Calculated properties

## ScCd4 [I4/m]
GGA-PBEsol results
density of states at the Fermi level: 0.510 states/eV per atom

## CoB [Cmcm], +1.2% strain applied along the [100] axis
GGA-PBEsol results
density of states at the Fermi level: 0.356 states/eV per atom
mean Fermi velocity: 3.138 10⁵ m/s

## rock-salt InN
WC results
density of states at the Fermi level: 0.016 states/eV per atom

## Bi2RuFeO6 [R3]
TPSS results
density of states at the Fermi level: 0.486 states/eV per atom
spin polarisation near the Fermi level: 66.21 %
largest spin moment on one atom: 3.736 μB

## TiInN2 [P4/mmm], cell parameters taken from HfTiN2
RPBE results
density of states at the Fermi level: 0.412 states/eV per atom
mean Fermi velocity: 4.520 10⁵ m/s

## LuAuSn [P63mc]
WC results
density of states at the Fermi level: 0.145 states/eV per atom

## MgCoTe2 [P-4m2]
GGA-PBEsol results
remark: not the ground state
density of states at the Fermi level: 0.968 states/eV per atom
mean Fermi velocity: 3.088 10⁵ m/s

## MoGeSi [I4mm]
GGA-PBEsol results
density of states at the Fermi level: 0.114 states/eV per atom

## GeBiGaSe4 [I-4m2], P = 4 GPa
GGA-PBEsol results
density of states at the Fermi level: 0.322 states/eV per atom

## MnCoF4 [Cmmm], +0.8% strain applied along the [100] axis
GGA-PBEsol results
density of states at the Fermi level: 0.312 states/eV per atom
spin polarisation near the Fermi level: 100 %
largest spin moment on one atom: 4.481 μB
energy relative to the unstrained cell: 0.116 meV/atom
uniaxial stress, positive in tension: 1.082 GPa

## LaVSe4 [P-6m2]
r2SCAN+rVV10 results
remark: doubtful
density of states at the Fermi level: 0.547 states/eV per atom

## FeZnTe2 [R3m]
DFT-LDA results
remark: not the ground state
density of states at the Fermi level: 1.417 states/eV per atom
mean Fermi velocity: 1.666 10⁵ m/s
spin polarisation near the Fermi level: -72.59 %
largest spin moment on one atom: 2.551 μB

## RuCoPtSi6 [I4mm]
GGA-PBEsol results
density of states at the Fermi level: 0.381 states/eV per atom

## Ag2Ga [P-62m]
GGA-PBE results
density of states at the Fermi level: 0.288 states/eV per atom

## MgP2TiSe6 [C2]
rev-vdW-DF2 results
remark: not the ground state
density of states at the Fermi level: 0.578 states/eV per atom
spin polarisation near the Fermi level: 64.70 %
largest spin moment on one atom: 0.720 μB

## YAl2Si2 [P-3m1]
GGA-PBE results
density of states at the Fermi level: 0.325 states/eV per atom